Simulation summary

| Compound | Space group | Method | Bulk modulus [GPa] |
|---|---|---|---|
| lanthanum copper oxide La2Cu2O5 | P4_2/m | r2SCAN+U | 139 |